- the reaction Ir(cod)(Cp)* → Ir(cyclo[CH2CH2CHCHCH2CHCHCH])(Cp)* + H* on Ir(100), cod: 1,5-cyclooctadiene: harmonic transition-state theory on RPBE//rev-vdW-DF2 log10(k<sub>f</sub>/s⁻¹) at 200 °C 4.0, log10(k<sub>f</sub>/s⁻¹) at 300 °C 5.5, log10(k<sub>f</sub>/s⁻¹) at 400 °C 6.5, log10 of the reaction probability per incident gas molecule at 300 °C -11.7
- reaction NiCp2* + H* → Ni(Cp)* + CpH* on Ni/Si-terminated NiSi(010) (axes b < a < c): harmonic transition-state theory on r2SCAN+rVV10//rev-vdW-DF2 (remark: the same calculation in rev-vdW-DF2 missed its lab check on barriers; the path may rise further; a much lower path may exist; only an estimate, as no saddle converged) log₁₀(k<sub>1</sub>/s⁻¹), forward step, per site with θ = 1 for each adsorbed reactant, T = 200 °C -3.2, log₁₀(k<sub>1</sub>/s⁻¹), forward step, per site with θ = 1 for each adsorbed reactant, T = 300 °C -0.4, log₁₀(k<sub>1</sub>/s⁻¹), forward step, per site with θ = 1 for each adsorbed reactant, T = 400 °C 1.6, lg(k<sub>rev</sub>/s⁻¹) at 300 °C, site-normalised, unit coverages -23.1
- CH<sub>3</sub>NH<sub>2</sub>* dissociating to CH<sub>2</sub>NH<sub>2</sub>* + H* on Al/Cu-terminated η2-CuAl(001) (b < c < a): harmonic transition-state theory on r2SCAN+rVV10//rev-vdW-DF2 (remark: the same calculation in rev-vdW-DF2 missed its lab check on barriers) log10(k<sub>f</sub>/s⁻¹) at 200 °C -3.1, log10(k<sub>f</sub>/s⁻¹) at 300 °C -0.5, log10(k<sub>f</sub>/s⁻¹) at 400 °C 1.3, lg(k<sub>rev</sub>/s⁻¹) at 300 °C, site-normalised, unit coverages -0.6, log10 of the reaction probability per incident gas molecule at 300 °C -4.9
- dissociation of adsorbed Al(dmap)Cl2 into adsorbed AlCl2 and adsorbed dmap on Al-terminated Ni2Al3(10-11), dmap: 1-dimethylamino-2-propoxide: harmonic transition-state theory on RPBE//rev-vdW-DF2 (remark: DFT didn't follow the whole path) log10(k<sub>f</sub>/s⁻¹) at 200 °C 2.9, log10(k<sub>f</sub>/s⁻¹) at 300 °C 4.7, log10(k<sub>f</sub>/s⁻¹) at 400 °C 6.1, lg(k<sub>rev</sub>/s⁻¹) at 300 °C, site-normalised, unit coverages 3.4, log10 of the reaction probability per incident gas molecule at 300 °C -7.6